Calculated properties

- As for Si in plane 4 (site 1, with 4 Si as neighbours) at a contact of amorphous Ti0.50Si0.50 on Si, sample 14: PET-MAD (a learned potential, unrelaxed) segregation energy from the bulk 0.00533 eV